Calculated properties

r²SCAN on r²SCAN+rVV10 geometries gives a C atom (bonded to 2 H, O and C; one of 4 alike) of intact adsorbed Si(OEt)4 on Ru(0001)-p(2×2)-O (θ = 1/4, hcp sites) (adsorption density 0.99 nm⁻²) a Bader charge of C (ground state) of 0.40 e and a range of the initial-state C 1s shifts over the like atoms (highest less lowest) of 0.31 eV.
RPBE gives a regular Si-Si bond site near the interface in model 2 of the SiO2/Si(001) stack (1.9 Å into the Si from interface 1, total charge 0, reaction: Si-Si + H2 → Si-H + H-Si) (remark: one path at one site in one model; not checked against measurements) an energy of the initial state relative to the neutral site alone and H2 in the gas of 0.40 eV, an energy of the transition state relative to the neutral site alone and H2 in the gas of 2.21 eV and an energy of the final state relative to the neutral site alone and H2 in the gas of 0.52 eV.